Calculated properties

r²SCAN predicts that orthorhombic LaSO in No. 64 ((001) plane strained biaxially by -0.75%) has a d_max from La to its first coordination shell of 2.424 Å and a perpendicular strain ε⊥ along the (001) normal of 0.548 %. PBEsol predicts that monoclinic Y2La4O9 in No. 12 (at p = 10 GPa) has a d_max from La to its first coordination shell of 2.717 Å and a relative volume change of -6.829 %.